Simulation summary

Q: What does HSE06 give for melt-quenched amorphous Si0.59Ta0.23Sc0.18O1.35N0.45 (remark: a learned potential made the glass)?
A: The computed energy gap including band tails is 3.904 eV.

Task: estimate the HSE06 result for melt-quenched amorphous (SiO2)0.53(Al2O3)0.205(MgO)0.265 (remark: a learned potential made the glass).
Answer: computed energy gap including band tails 5.388 eV

Task: estimate the HSE06 result for amorphous Si60Al26Y8La6 oxynitride with 6% N (remark: a learned potential made the glass).
Answer: computed energy gap including band tails 5.247 eV

Q: What does HSE06 give for amorphous Si68Al22Sc10 oxide (remark: a learned potential made the glass)?
A: The computed energy gap including band tails is 5.595 eV.

Q: What does HSE06 give for amorphous Si67La33 oxide (remark: a learned potential made the glass)?
A: The computed energy gap including band tails is 5.768 eV.

Q: What does HSE06 give for melt-quenched amorphous (SiO2)0.766(La2O3)0.143(TiO2)0.091 (remark: a learned potential made the glass)?
A: The computed energy gap including band tails is 5.124 eV.

Q: What does HSE06 give for melt-quenched amorphous (SiO2)0.66(MgO)0.34 (remark: a learned potential made the glass)?
A: The computed energy gap including band tails is 5.552 eV.

Task: estimate the HSE06 result for melt-quenched amorphous (SiO2)0.658(Y2O3)0.248(La2O3)0.094 (remark: a learned potential made the glass).
Answer: computed energy gap including band tails 5.737 eV

Task: estimate the r²SCAN result for melt-quenched amorphous (SiO2)0.758(Al2O3)0.193(Sc2O3)0.05 (remark: a learned potential made the glass).
Answer: computed energy gap including band tails 3.965 eV

Task: estimate the r²SCAN result for amorphous Si70Ta25Al5 oxide (remark: a learned potential made the glass).
Answer: computed energy gap including band tails 4.176 eV

Task: estimate the HSE06 result for melt-quenched amorphous (Y2O3)0.333(Al2O3)0.254(SiO2)0.413 (remark: a learned potential made the glass).
Answer: computed energy gap including band tails 5.400 eV

Q: What does HSE06 give for melt-quenched amorphous (SiO2)0.5(MgO)0.31(Al2O3)0.149(Ta2O5)0.042 (remark: a learned potential made the glass)?
A: The computed energy gap including band tails is 5.468 eV.

Q: What does HSE06 give for melt-quenched amorphous Si0.59Ta0.36Sr0.05O1.497N0.422 (remark: a learned potential made the glass)?
A: The computed energy gap including band tails is 3.538 eV.

Q: What does HSE06 give for melt-quenched amorphous (Al2O3)0.324(SiO2)0.561(Sc2O3)0.115 (remark: a learned potential made the glass)?
A: The computed energy gap including band tails is 5.484 eV.

Q: What does r²SCAN give for melt-quenched amorphous Si0.43Al0.3Y0.27O1.356N0.239 (remark: a learned potential made the glass)?
A: The computed energy gap including band tails is 3.812 eV.

Task: estimate the r²SCAN result for melt-quenched amorphous Si0.66Al0.26Ta0.08O1.057N0.569 (remark: a learned potential made the glass).
Answer: computed energy gap including band tails 2.956 eV

Q: What does HSE06 give for melt-quenched amorphous Si0.51Mg0.42Ti0.07O1.376N0.136 (remark: a learned potential made the glass)?
A: The computed energy gap including band tails is 4.075 eV.

Q: What does r²SCAN give for melt-quenched amorphous (SiO2)0.974(Sc2O3)0.026 (remark: a learned potential made the glass)?
A: The computed energy gap including band tails is 4.696 eV.

Task: estimate the r²SCAN result for melt-quenched amorphous (SiO2)0.611(Ta2O5)0.222(Y2O3)0.167 (remark: a learned potential made the glass).
Answer: computed energy gap including band tails 4.024 eV

Task: estimate the HSE06 result for melt-quenched amorphous Si0.55Y0.35Ta0.1O1.607N0.179 (remark: a learned potential made the glass).
Answer: computed energy gap including band tails 4.814 eV

Q: What does HSE06 give for amorphous Si83Y11Al6 oxide (remark: a learned potential made the glass)?
A: The computed energy gap including band tails is 6.004 eV.

Task: estimate the HSE06 result for melt-quenched amorphous (Al2O3)0.405(SiO2)0.473(La2O3)0.122 (remark: a learned potential made the glass).
Answer: computed energy gap including band tails 5.830 eV

Q: What does HSE06 give for melt-quenched amorphous Si0.59Y0.41O1.588N0.138 (remark: a learned potential made the glass)?
A: The computed energy gap including band tails is 5.162 eV.

Q: What does HSE06 give for amorphous Al52Ta35Si8Ti5 oxide (remark: a learned potential made the glass)?
A: The computed energy gap including band tails is 4.794 eV.

Task: estimate the HSE06 result for melt-quenched amorphous (SiO2)0.964(Ta2O5)0.036 (remark: a learned potential made the glass).
Answer: computed energy gap including band tails 6.073 eV

Q: What does r²SCAN give for melt-quenched amorphous (SiO2)0.571(La2O3)0.24(TiO2)0.13(Al2O3)0.058 (remark: a learned potential made the glass)?
A: The computed energy gap including band tails is 3.648 eV.

Task: estimate the HSE06 result for melt-quenched amorphous (SiO2)0.77(Y2O3)0.149(TiO2)0.08 (remark: a learned potential made the glass).
Answer: computed energy gap including band tails 5.104 eV

Task: estimate the HSE06 result for amorphous Al42Y36Si14Ta8 oxide (remark: a learned potential made the glass).
Answer: computed energy gap including band tails 5.304 eV

Task: estimate the HSE06 result for melt-quenched amorphous Si0.36Mg0.34Y0.22Ti0.08O0.926N0.416 (remark: a learned potential made the glass).
Answer: computed energy gap including band tails 3.510 eV

Task: estimate the r²SCAN result for melt-quenched amorphous Si0.88Y0.12O1.559N0.254 (remark: a learned potential made the glass).
Answer: computed energy gap including band tails 3.504 eV

Task: estimate the HSE06 result for amorphous Si90Y10 oxynitride with 8% N (remark: a learned potential made the glass).
Answer: computed energy gap including band tails 5.010 eV

Task: estimate the HSE06 result for amorphous Si72Mg28 oxynitride with 34% N (remark: a learned potential made the glass).
Answer: computed energy gap including band tails 4.343 eV